Computed values

With rev-vdW-DF2, we obtain for WNbS₃Se in #156 (+3% isotropic strain within the (0001) plane) an a-axis lattice constant of 3.378 Å, a lattice parameter c of 12.24 Å, a mass per unit volume of 6.201 g/cm^3, an average distance from each atom to its closest neighbor of 2.490 Å, a d_min(Se–first shell) of 2.572 Å and a distance from Se to its farthest first-shell neighbor of 2.572 Å. With PET-OMat-S (machine-learned potential), we obtain for In₆As₅Sb in #156 a heat of formation of -0.2 eV per atom. With GGA-PBEsol, we obtain for VZrSr₂O₆ in #123 a heat of formation of -3.1 eV per atom. With GGA-PBEsol, we obtain for PbZrSr₂O₆ in #87 a mean atomic volume of 14 Å³ per atom.